A neutral Ti vacancy defect (VTi) (site 2 of 2) in HfTi3O8 (P-4m2) (simulation box of 48 atoms) was studied in PBE, where its total spin moment ms of the cell equals 3.983 μ_B and its largest on-site spin moment equals 0.609 μ_B.

SrHCl (P4/nmm) was studied in PBE, where its static relative permittivity equals 10.

A neutral Si vacancy defect (VSi) in GeSiO4 (Cmmm) (simulation box of 24 atoms) was studied in mBJ, where its computed width of the largest electronic gap close to EF equals 2.957 eV and its computed HOMO-LUMO gap equals 0.000 eV.

Al2InGaO6 (R3) was studied in LDA, where its E_mix (ref. AlGaO3 and AlInO3, both R3c) equals 15.70 meV/atom.

WMoSe3Te (P3m1) was studied in rev-vdW-DF2, where its unit-cell edge length a equals 3.360 Å and its c equals 26.62 Å.

A two-dimensional crystal of Sn3ZnO4 (Pmm2) (thickness 1 layer) was studied in MACE-MPA-0+D3(BJ) (machine-learned potential), where its energy of cleavage equals 0.5 J/m².

A two-dimensional crystal of TbLaTe6 (Amm2) (thickness 1 layer) was studied in PBE+D3(BJ) (remark: not the ground state; doubtful), where its density of states N(E) averaged over approximately EF ± 0.2 eV equals 0.682 states/eV per atom and its degree of spin polarisation around EF equals -62.67 %.

Within LDA, a (001)-oriented NaBiSe2 surface (Fd-3m) (film 15.1 angstroms in thickness) is found to have an E_vac − E_CBM of 3.8 eV.

Within PBEsol, a (11-20)-oriented TiN surface (P-6m2) (film 7.2 angstroms in thickness) is found to have a surface energy of 2.6 J/m².

a (010)-oriented Ti4CN3 surface (C2/m) (film 4.5 angstroms in thickness) was studied in LDA, where its workfunction equals 3.8 eV.

Within MACE-MPA-0 (machine-learned potential), the (010) surface of RhCo2 (Immm) (5.4 Å film) is found to have a surface energy of 2.4 J/m².

a (100)-oriented BaCu2As2 surface (I4/mmm) (film 4.2 angstroms in thickness) was studied in PBEsol, where its density of states N(E) averaged over approximately EF ± 0.2 eV equals 0.483 states/eV per atom.